DFT results

gaseous Ta(OEt), name: ethoxotantalum by CCSD(T)//ωB97X-D3(BJ) (remark: not checked against measurements; spin-contaminated; a ground state's spin is unsure) -> adiabatic ionization energy 6.56 eV
gaseous C5H9 (SMILES [CH]1CCCC1) by ωB97M-V//ωB97X-D3(BJ) (remark: not checked against measurements) -> adiabatic ionization energy 7.00 eV
gaseous GaH3(SMe2), name: (dimethyl sulfide)trihydridogallium by PBE0-D3(BJ)//ωB97X-D3(BJ) (remark: not checked against measurements; DFT may falsely share the charge between the ion's pieces) -> adiabatic ionization energy (the cation is in loosely held pieces) 8.42 eV
gaseous TaCl3(NSi2H6), name: trichloro(disilylamido)tantalum by ωB97M-V//ωB97X-D3(BJ) (remark: not checked against measurements) -> adiabatic ionization energy 6.49 eV
gaseous i-C3F7, name: heptafluoroisopropyl radical by ωB97M-V//ωB97X-D3(BJ) -> adiabatic ionization energy 9.92 eV, adiabatic electron affinity 2.58 eV
gaseous CHF2CHF, name: 1,2,2-trifluoroethyl radical by PBE0-D3(BJ)//ωB97X-D3(BJ) -> adiabatic ionization energy 9.34 eV
gaseous AlMe(nPr), name: methyl(propyl)aluminium by CCSD(T)//ωB97X-D3(BJ) -> adiabatic ionization energy 5.93 eV
gaseous AsHBr2, name: dibromoarsine by ωB97M-V//ωB97X-D3(BJ) (remark: not checked against measurements) -> adiabatic ionization energy 9.66 eV, vertical electron affinity 0.34 eV, adiabatic electron affinity 1.91 eV, anion vertical detachment energy 3.94 eV
gaseous BiH2, name: bismuth dihydride by r2SCAN-D4//ωB97X-D3(BJ) -> adiabatic ionization energy 8.37 eV
gaseous Rh(CO)3(NO), name: tricarbonyl(nitrosyl)rhodium by r2SCAN-D4//ωB97X-D3(BJ) (remark: not checked against measurements) -> adiabatic ionization energy 8.21 eV, vertical electron affinity 0.54 eV, anion vertical detachment energy 2.23 eV
gaseous Si(OMe)(OiPr), name: isopropoxo(methoxo)silicon by ωB97M-V//ωB97X-D3(BJ) (remark: not checked against measurements) -> adiabatic ionization energy 8.40 eV
gaseous AsH(NCO), name: hydrido(isocyanato)arsenic by ωB97M-V//ωB97X-D3(BJ) (remark: not checked against measurements) -> adiabatic ionization energy 8.51 eV